DFT results

compound & symmetry & observed & functional & result \\
\hline
half-Heusler ZrRhSb & - & - & r²SCAN+rVV10 & volumetric mass density 8.48 g/cc; cohesive energy 6.00 eV/atom \\
Na3ScF6 & P21/c & density = 2.87 g/cm³ (β, X-ray density, X-ray diffraction) & r²SCAN+rVV10 & volumetric mass density 2.99 g/cc; energy above the lowest-energy combination of other phases -15 meV per atom; cohesive energy 4.84 eV/atom \\
hexagonal CsNaSe & P6₃/mmc & - & DFT-r2SCAN & volumetric mass density 3.63 g/cc; cohesive energy 2.68 eV/atom \\
orthorhombic Ba₃Ge₅ & Cmcm & - & DFT-r2SCAN & volumetric mass density 5.51 g/cc; energy above the lowest-energy combination of other phases 13 meV per atom; cohesive energy 3.83 eV/atom; D(E_F) 0.44 per eV per atom \\
cubic HfRe & Fd3̄m & - & DFT-r2SCAN & volumetric mass density 17.73 g/cc; energy above the lowest-energy combination of other phases 227 meV per atom; cohesive energy 7.08 eV/atom; D(E_F) 0.74 per eV per atom \\
Heusler Ru2TiSn & Fm-3m & - & DFT-r2SCAN & volumetric mass density 10.02 g/cc; energy above the lowest-energy combination of other phases -137 meV per atom; cohesive energy 5.78 eV/atom \\
B2 HfRh & - & - & DFT-r2SCAN & volumetric mass density 13.56 g/cc; energy above the lowest-energy combination of other phases 71 meV per atom; cohesive energy 6.78 eV/atom; D(E_F) 0.86 per eV per atom \\
orthorhombic CsLiHfSe₃ & Cmcm & - & DFT-r2SCAN & volumetric mass density 5.62 g/cc; energy above the lowest-energy combination of other phases 6 meV per atom; cohesive energy 4.27 eV/atom \\
tetragonal MgCoGa & P4/nmm & - & DFT-r2SCAN & volumetric mass density 5.38 g/cc; cohesive energy 3.20 eV/atom; D(E_F) 0.321 per eV per atom \\
cubic Ca₃AsH₃ & Pm3̄m & - & DFT-r2SCAN & volumetric mass density 1.97 g/cc; energy above the lowest-energy combination of other phases 294 meV per atom; cohesive energy 2.95 eV/atom \\
tetragonal lithium cyanamide & I4/mmm & density = 1.51 g/cm³ (tetragonal) & rev-vdW-DF2 & volumetric mass density 1.53 g/cc; energy above the lowest-energy combination of other phases -334 meV per atom \\
α-mercury sulfide & - & density = 8.1 g/cm³ (trigonal, red, 293 K); HgS (F-43m): cohesive energy = 95 kcal/mol (four-coordinate structure) & r²SCAN+rVV10 & volumetric mass density 8.11 g/cc; energy above the lowest-energy combination of other phases -158 meV per atom; cohesive energy 2.15 eV/atom \\
rhombohedral Tl₄ZnCl₆ & R3̄c & - & DFT-r2SCAN & volumetric mass density 5.67 g/cc; energy above the lowest-energy combination of other phases 34 meV per atom; cohesive energy 2.83 eV/atom \\
Sc7Ru6N2 & I4/mmm & - & r²SCAN+rVV10 & volumetric mass density 7.10 g/cc; energy above the lowest-energy combination of other phases 132 meV per atom; cohesive energy 6.12 eV/atom; D(E_F) 0.68 per eV per atom \\
Mg6Ta2SiC & P3m1 & - & DFT-r2SCAN & volumetric mass density 4.84 g/cc; energy above the lowest-energy combination of other phases 140 meV per atom; cohesive energy 3.98 eV/atom; D(E_F) 0.37 per eV per atom \\
monoclinic Cs₃Sc₃Hf₂S₁₀ & Cm & - & r²SCAN+rVV10 & volumetric mass density 4.07 g/cc; energy above the lowest-energy combination of other phases -22 meV per atom; cohesive energy 5.30 eV/atom \\
rhombohedral Zr₂In₂Pb₅C & R3̄m & - & DFT-r2SCAN & volumetric mass density 9.68 g/cc; energy above the lowest-energy combination of other phases 57 meV per atom; cohesive energy 4.07 eV/atom; D(E_F) 0.44 per eV per atom \\
hexagonal Ba₃Nb₈O₂₁ & P6₃/mcm & - & DFT-r2SCAN & volumetric mass density 5.59 g/cc; energy above the lowest-energy combination of other phases 29 meV per atom; cohesive energy 6.68 eV/atom; D(E_F) 0.24 per eV per atom \\
(NO2)PF6 & R-3 & - & optB86b-vdW & volumetric mass density 2.61 g/cc \\
AgBiTe2 & R-3m & AgBiTe2 (room-temperature phase, hexagonal): density = 8.3 g/cm³ (298 K, not thermodynamically stable, X-ray) & r²SCAN+rVV10 & volumetric mass density 8.15 g/cc; energy above the lowest-energy combination of other phases 12 meV per atom \\
Yb4Pd7Ge6 & Im-3m & - & DFT-r2SCAN & volumetric mass density 10.15 g/cc; energy above the lowest-energy combination of other phases 6 meV per atom; cohesive energy 4.34 eV/atom; D(E_F) 1.26 per eV per atom \\
tetragonal RbBi & P4/mmm & - & vdW-DF-cx & volumetric mass density 6.47 g/cc; D(E_F) 0.435 per eV per atom \\
monoclinic NbSe₂Br₂ & C2/m & - & optB86b-vdW & volumetric mass density 5.32 g/cc \\
tetragonal TaW₂C & I4/mmm & - & r²SCANh & volumetric mass density 16.79 g/cc \\